Simulation summary

Q: What does DFT-PBEsol give for the Pd monomer at an A step (square microfacet) on Hf(0001) (remark: the same calculation in r2SCAN+rVV10 missed its lab check on barriers)?
A: The terrace hopping barrier, upper terrace is 0.318 eV, the activation energy for adatom hopping along the foot of the step is 0.515 eV, the activation energy for hopping down over the step edge, starting at the upper edge is 1.230 eV, the Ehrlich–Schwoebel barrier for hopping (step-descent saddle energy minus terrace saddle energy) is 1.005 eV, the E_a for step descent by exchange (initial state at the upper step edge) is 0.902 eV and the additional step-edge barrier for exchange descent, taken as descent saddle energy minus terrace saddle energy is 0.677 eV.

Q: What does DFT-PBEsol give for a single Sb adatom at a close-packed step on the Ir(100) surface (remark: the same calculation in r2SCAN+rVV10 missed its lab check on barriers)?
A: The terrace hopping barrier, upper terrace is 1.082 eV, the activation energy for adatom hopping along the foot of the step is 0.636 eV, the activation energy for hopping down over the step edge, starting at the upper edge is 1.340 eV and the Ehrlich–Schwoebel barrier for hopping (step-descent saddle energy minus terrace saddle energy) is 0.234 eV.